Simulation summary

B3LYP-D4/C-PCM predicts that nucleophilic cleavage of the Ge–H bond in Ge(GeH₃)₃–H (a cluster model for Ge) by the F⁻ anion in aqueous media (microsolvated by 3 additional H2O, c(etchant) = 1 mol/L, direct path without an adduct) (remark: this method missed its lab check; ωB97M-V's barriers for Ge and SiGe are far above those from measured etch rates) has a free energy rise between the two structures that determine the ωB97M-V barrier (25 °C) of 172.3 kJ mol⁻¹.

B3LYP-D4/C-PCM gives Si–O bond cleavage in Si(OH)₃-OSi(OH)₃ (a cluster model of SiO₂) by F⁻ in aqueous solution (4 additional explicit water molecules, 1 M etchant, associative mechanism) (remark: this method missed its lab check) a free energy rise between the two structures that determine the ωB97M-V barrier (25 °C) of 75.9 kJ mol⁻¹.

B3LYP-D4/C-PCM predicts that Si–O bond cleavage in SiF₃-OB(OH)₂ (a borosilicate glass cluster model) by OH⁻ in aqueous solution (3 additional explicit water molecules, 1 M etchant, associative mechanism) (remark: this method missed its lab check) has a free energy rise between the two structures that determine the ωB97M-V barrier (25 °C) of 61.2 kJ mol⁻¹.

B3LYP-D4/C-PCM gives the aqueous cleavage of the Ge-Si bond of Ge(OSiH3)2(SiH3)-SiH3 (a cluster model of SiGe under its native oxide) by HF (3 additional explicit water molecules, 1 M etchant, associative mechanism) (remark: this method missed its lab check; ωB97M-V's barriers for Ge and SiGe are far above those from measured etch rates) a free energy rise between the two structures that determine the ωB97M-V barrier (25 °C) of 171.9 kJ mol⁻¹.

B3LYP-D4/C-PCM gives the aqueous cleavage of the Si-Si bond of SiF3-Si(SiH3)3 (a cluster model of silicon) by water (3 further explicit waters, in pure water, associative path) (remark: this method missed its lab check) a free energy rise between the two structures that determine the ωB97M-V barrier (25 °C) of 92.7 kJ mol⁻¹.

B3LYP-D4/C-PCM gives the aqueous-phase hydrolysis of the In-O linkage by H₃O⁺ in the In(OH)₂(H₂O)-OIn(OH)₂(H₂O) cluster representing In₂O₃ (hydrolysis reaction, 3 additional explicit waters, etchant concentration 1 mol/L) (remark: this method missed its lab check; the metal has fewer neighbors than in many solids, so may react far more easily than its film; the metal may hold too few waters; ωB97M-V's barriers on metals are below measured ones; forms with a further bridge, which can be much lower, were left out) a free energy rise between the two structures that determine the ωB97M-V barrier (25 °C) of 44.4 kJ mol⁻¹.

B3LYP-D4/C-PCM predicts that the aqueous cleavage of the Si-O bond of SiF3-OSi(OSiH3)3 (a cluster model of SiO2) by acid hydrolysis with H3O⁺ (3 further explicit waters, etchant at 1 mol/L, associative path) (remark: this method missed its lab check; probably too high, as the hydronium must stay beside the bond) has a free energy rise between the two structures that determine the ωB97M-V barrier (25 °C) of 63.4 kJ mol⁻¹.

B3LYP-D4/C-PCM gives Si–N bond cleavage by HF₂⁻ at Si(OH)₂-NH in the Si(OH)₂NH(SiH₂NH)₂ ring (silicon nitride cluster model) in aqueous solution (3 additional explicit water molecules, 1 M etchant, associative mechanism) (remark: this method missed its lab check; ωB97M-V's Si-N barriers are far below those from measured etch rates) a free energy rise between the two structures that determine the ωB97M-V barrier (25 °C) of 67.7 kJ mol⁻¹.